We ran r2SCAN on a free-standing 1.07 nm thick (0001) film of Ru (P63/mmc) (5 atomic layers) and found that its optimized spacing between layers 1 and 2, counted from the top surface is 2.056 Å, its optimized spacing between layers 2 and 3, counted from the top surface is 2.144 Å and its optimized spacing between layers 3 and 4, counted from the top surface is 2.144 Å.
We ran r2SCAN on a free-standing (0001) slab, 0.72 nm thick, of TaN (P-6m2, hexagonal) (5 atomic layers, symmetric Ta termination) (remark: magnetic here, unlike the bulk, perhaps spuriously) and found that its optimized spacing between layers 1 and 2, counted from the top surface is 1.470 Å, its optimized spacing between layers 2 and 3, counted from the top surface is 1.422 Å and its optimized spacing between layers 3 and 4, counted from the top surface is 1.422 Å.
When a free-standing 1.14 nm thick (001) film of TaP (I41md) (8 atomic layers, unlike faces with the top one Ta-terminated) is calculated with r2SCAN (remark: magnetic here, unlike the bulk, perhaps spuriously), the optimized spacing between layers 1 and 2, counted from the top surface is 0.761 Å, the optimized spacing between layers 2 and 3, counted from the top surface is 1.933 Å and the optimized spacing between layers 3 and 4, counted from the top surface is 0.965 Å.
We ran r2SCAN on a free-standing (0001) slab, 4.97 nm thick, of Os (P63/mmc, hexagonal) (23 ML thick) and found that its optimized spacing between layers 1 and 2, counted from the top surface is 2.077 Å, its optimized spacing between layers 2 and 3, counted from the top surface is 2.159 Å and its optimized spacing between layers 3 and 4, counted from the top surface is 2.180 Å.
We ran r2SCAN on a free-standing (100) slab, 0.66 nm thick, of CoSi (P213, cubic) (12 atomic planes, top and bottom both Co/Si-terminated, each 0.87 Å from the next Co/Si layer inward as cut, ordered overlayer of 5.2 H adatoms per nm² on the upper surface) (remark: magnetic here, unlike the bulk, perhaps spuriously) and found that its optimized spacing between layers 1 and 2, counted from the top surface is 0.058 Å, its optimized spacing between layers 2 and 3, counted from the top surface is 0.679 Å and its optimized spacing between layers 3 and 4, counted from the top surface is 0.210 Å.
When a free-standing (110) slab, 0.7 nm thick, of Ta (Im-3m, cubic) (thickness: 3 atomic layers, adsorbate: Cl (ordered, top side only), coverage: 6.5 atoms/nm²) is calculated with r2SCAN, the optimized spacing between layers 1 and 2, counted from the top surface is 2.286 Å and the optimized spacing between layers 2 and 3, counted from the top surface is 2.246 Å.
When a free-standing (111) slab, 1.07 nm thick, of NiAl (Pm-3m, cubic) (13 atomic planes, Al termination on each side, ordered O adsorption on the top surface at 7.1 atoms nm⁻²) is calculated with r2SCAN, the optimized spacing between layers 1 and 2, counted from the top surface is 1.025 Å, the optimized spacing between layers 2 and 3, counted from the top surface is 0.475 Å and the optimized spacing between layers 3 and 4, counted from the top surface is 0.934 Å.
We ran r2SCAN on a free-standing (100) slab, 0.85 nm thick, of TiN (Fm-3m, cubic) (4 ML thick) and found that its optimized spacing between layers 1 and 2, counted from the top surface is 2.088 Å, its optimized spacing between layers 2 and 3, counted from the top surface is 2.105 Å and its optimized spacing between layers 3 and 4, counted from the top surface is 2.088 Å.
When a free-standing (111) slab, 0.71 nm thick, of Al3Sc (Pm-3m, cubic) (thickness: 3 atomic layers, adsorbate: O (ordered, top side only), coverage: 3.5 atoms/nm²) is calculated with r2SCAN, the optimized spacing between layers 1 and 2, counted from the top surface is 2.456 Å and the optimized spacing between layers 2 and 3, counted from the top surface is 2.431 Å.
When a free-standing (110) slab, 0.27 nm thick, of Rh (Fm-3m, cubic) (2 ML thick) is calculated with r2SCAN, the optimized spacing between layers 1 and 2, counted from the top surface is 0.922 Å.
When a free-standing (100) slab, 0.71 nm thick, of CoSi2 (Fm-3m, cubic) (5 atomic layers, symmetric Si termination) is calculated with r2SCAN, the optimized spacing between layers 1 and 2, counted from the top surface is 1.319 Å, the optimized spacing between layers 2 and 3, counted from the top surface is 1.314 Å and the optimized spacing between layers 3 and 4, counted from the top surface is 1.314 Å.
We ran r2SCAN on a free-standing (100) slab, 1.1 nm thick, of Mo (Im-3m, cubic) (thickness: 7 atomic layers, adsorbate: Cl (ordered, top side only), coverage: 10.1 atoms/nm²) and found that its optimized spacing between layers 1 and 2, counted from the top surface is 1.544 Å, its optimized spacing between layers 2 and 3, counted from the top surface is 1.563 Å and its optimized spacing between layers 3 and 4, counted from the top surface is 1.568 Å.
We ran r2SCAN on a free-standing 1.12 nm thick (101) film of CuAl2 (I4/mcm) (18 atomic layers, both faces Al-terminated and cut 0.34 Å above the next Cu layer) (remark: partly reconstructed from the ideal cut) and found that its optimized spacing between layers 1 and 2, counted from the top surface is 0.263 Å, its optimized spacing between layers 2 and 3, counted from the top surface is 0.385 Å and its optimized spacing between layers 3 and 4, counted from the top surface is 1.149 Å.
We ran r2SCAN on a free-standing (010) slab, 0.31 nm thick, of RhSi (Pnma, orthorhombic) (2 ML thick) and found that its optimized spacing between layers 1 and 2, counted from the top surface is 1.157 Å.
When a free-standing (10-10) slab, 0.51 nm thick, of WC (P-6m2, hexagonal) (asymmetric slab of 4 atomic layers, C-terminated top surface) is calculated with r2SCAN (remark: magnetic here, unlike the bulk, perhaps spuriously), the optimized spacing between layers 1 and 2, counted from the top surface is 0.622 Å, the optimized spacing between layers 2 and 3, counted from the top surface is 1.766 Å and the optimized spacing between layers 3 and 4, counted from the top surface is 0.699 Å.
When a free-standing (111) slab, 1.86 nm thick, of NiSi2 (Fm-3m, cubic) (atomic layers: 18, termination: Si on Ni (both surfaces), as-cut outer layer spacing: 0.78 Å) is calculated with r2SCAN, the optimized spacing between layers 1 and 2, counted from the top surface is 0.712 Å, the optimized spacing between layers 2 and 3, counted from the top surface is 0.698 Å and the optimized spacing between layers 3 and 4, counted from the top surface is 1.589 Å.